Q: What does SevenNet-l3i5 (machine-learned potential) give for ordered Ba3Sn0.5Ge0.5O (Pmma) (2/2 superlattice)?
A: The modulus of rigidity (Hill average) is 15.84 GPa, the E_VRH is 41.66 GPa, the νH is 0.315, the vL (polycrystal) is 3.344 km/s, the speed of sound (shear waves, polycrystal) is 1.737 km/s and the Debye temperature derived from elastic moduli is 180.2 K.

Q: What does SevenNet-0 (machine-learned potential) give for Ti2GaC (R3m)?
A: The modulus of rigidity (Hill average) is 64.71 GPa, the E_VRH is 168.9 GPa, the C11 is 250.8 GPa, the C12 is 112.3 GPa, the C13 is 93.71 GPa and the C33 is 209.3 GPa.

Task: estimate the PET-OMat-S (machine-learned potential) result for NiPt2Zn (P4/mmm).
Answer: modulus of rigidity (Hill average) 65.28 GPa, E_VRH 176.1 GPa, C11 266.0 GPa, C12 162.3 GPa, C13 169.0 GPa and C33 220.2 GPa

Task: estimate the MACE-MPA-0 (machine-learned potential) result for K6OSeS (P-3m1) (2/2 superlattice).
Answer: modulus of rigidity (Hill average) 12.44 GPa, E_VRH 31.08 GPa, C11 36.21 GPa, C12 9.67 GPa, C13 14.78 GPa and C33 34.81 GPa

Q: What does HSE06 give for CsBaSb (P6_3/mmc)?
A: The modulus of rigidity (Hill average) is 15.15 GPa, the E_VRH is 36.92 GPa, the C11 is 43.59 GPa, the C12 is 17.18 GPa, the C13 is 11.42 GPa and the C33 is 33.01 GPa.

Task: estimate the SevenNet-0 (machine-learned potential) result for Cr3Mo3Ge2 (R-3) (2/2 superlattice).
Answer: modulus of rigidity (Hill average) 54.36 GPa, E_VRH 149.7 GPa, νH 0.377, vL (polycrystal) 5.569 km/s, speed of sound (shear waves, polycrystal) 2.479 km/s and Debye temperature derived from elastic moduli 347.0 K

Q: What does MACE-MPA-0+D3(BJ) (machine-learned potential) give for ordered Sn0.5Ge0.5Se2 (P222_1) (2/2 superlattice)?
A: The modulus of rigidity (Hill average) is 12.99 GPa, the E_VRH is 33.12 GPa, the νH is 0.275, the vL (polycrystal) is 2.886 km/s, the speed of sound (shear waves, polycrystal) is 1.609 km/s and the Debye temperature derived from elastic moduli is 175.7 K.

Task: estimate the PET-OMAD-S (machine-learned potential) result for Ca2PdIrIn (Pmmn) (2/2 superlattice).
Answer: modulus of rigidity (Hill average) 31.74 GPa, E_VRH 83.59 GPa, νH 0.317, vL (polycrystal) 3.982 km/s, speed of sound (shear waves, polycrystal) 2.061 km/s and Debye temperature derived from elastic moduli 245.4 K

Task: estimate the SevenNet-0 (machine-learned potential) result for ordered Cr2FeAl0.5Ga0.5 (Pmmm) (1/1 superlattice).
Answer: modulus of rigidity (Hill average) 71.06 GPa, E_VRH 191.8 GPa, νH 0.349, vL (polycrystal) 6.453 km/s, speed of sound (shear waves, polycrystal) 3.104 km/s and Debye temperature derived from elastic moduli 457.4 K

Task: estimate the PET-OMAD-S+D3(BJ) (machine-learned potential) result for K2AlRhSeS3 (Cm) (1/1 superlattice).
Answer: modulus of rigidity (Hill average) 38.55 GPa, E_VRH 96.76 GPa, highest Gamma-point phonon wavenumber of the calculated cell 367.2 cm-1, νH 0.255, vL (polycrystal) 5.399 km/s and speed of sound (shear waves, polycrystal) 3.096 km/s

Q: What does PET-OMat-S (machine-learned potential) give for FeMoCoPt (P4/nmm) (1/1 superlattice)?
A: The modulus of rigidity (Hill average) is 89.66 GPa, the E_VRH is 232.5 GPa, the νH is 0.297, the vL (polycrystal) is 4.975 km/s, the speed of sound (shear waves, polycrystal) is 2.675 km/s and the Debye temperature derived from elastic moduli is 373.9 K.

Q: What does PET-OMAD-S (machine-learned potential) give for PdAu2Se (Cmcm)?
A: The modulus of rigidity (Hill average) is 12.32 GPa, the E_VRH is 35.27 GPa, the highest Gamma-point phonon wavenumber of the calculated cell is 235.0 cm-1, the νH is 0.432, the vL (polycrystal) is 2.749 km/s and the speed of sound (shear waves, polycrystal) is 0.951 km/s.